Calculations on N on O's site in clinopyroxene ZnSiO3 (space group C2/c) (site 8f at 0.14 0.47 0.47, in the growth that favours it most) with r2SCAN with HSE06 band edges yield a formation energy at the VBM for charge state +1 of 1.51 eV, a formation energy at the VBM for charge state 0 of 2.65 eV and a formation energy at the VBM for charge state -1 of 5.01 eV. Calculations on a Ga vacancy in GaCdON (space group Pca21) (at the chemical potentials of the host's decomposition phases) with r2SCAN with HSE06 band edges yield a formation energy at the VBM for charge state +3 of 1.55 eV, a formation energy at the VBM for charge state +2 of 2.75 eV, a formation energy at the VBM for charge state +1 of 3.69 eV and a formation energy at the VBM for charge state 0 of 5.33 eV. With r2SCAN+rVV10 with HSE06 band edges, we obtain for a H vacancy in C10H14N8O4S2 (space group P21/c) (Wyckoff position 4e at (0.43, 0.11, 0.42), chemical potentials fixed by the host's decomposition products) a formation energy at the VBM for charge state +2 of 1.16 eV, a formation energy at the VBM for charge state +1 of 0.47 eV, a formation energy at the VBM for charge state 0 of 1.06 eV and a formation energy at the VBM for charge state -1 of 3.79 eV. Calculations on Al on Si's site in Na2Ca3Si6O16 (space group P-1) (site 2i at 0.11 0.9 0.86, in the growth that favours it most) with r2SCAN with HSE06 band edges (remark: further charges may be stable) yield a formation energy at the VBM for charge state 0 of 1.84 eV and a formation energy at the VBM for charge state -1 of 3.87 eV. With r2SCAN with HSE06 band edges, we obtain for an As vacancy in ordered In0.25Al0.75As (space group P-43m) (growth conditions giving the lowest defect formation energy) a formation energy at the VBM for charge state +3 of 1.68 eV, a formation energy at the VBM for charge state +2 of 1.97 eV, a formation energy at the VBM for charge state +1 of 1.96 eV, a formation energy at the VBM for charge state 0 of 3.15 eV, a formation energy at the VBM for charge state -1 of 4.46 eV and a formation energy at the VBM for charge state -2 of 6.22 eV. With r2SCAN+rVV10 with HSE06 band edges, we obtain for a Li interstitial in AlICl6 (space group P21) (at the chemical potentials of the host's decomposition phases) (remark: further charges may be stable) a formation energy at the VBM for charge state +1 of -0.41 eV. With r2SCAN with HSE06 band edges, we obtain for Zr on Sr's site in SrZr6O2F22 (space group P63mc) (in the growth that favours it most) (remark: further charges may be stable; The perfect crystal gains by a distortion that a defect or a carrier set off in another calculation, so it is probably unstable at 0 K, and these numbers are for the undistorted form) a formation energy at the VBM for charge state +2 of -9.51 eV. Calculations on a N atom occupying a S lattice site in ordered Cd0.5Zn0.5S (space group P-4m2) (growth conditions giving the lowest defect formation energy) with r2SCAN with HSE06 band edges yield a formation energy at the VBM for charge state +3 of 3.44 eV, a formation energy at the VBM for charge state +2 of 3.14 eV, a formation energy at the VBM for charge state +1 of 3.40 eV, a formation energy at the VBM for charge state 0 of 3.13 eV and a formation energy at the VBM for charge state -1 of 3.82 eV.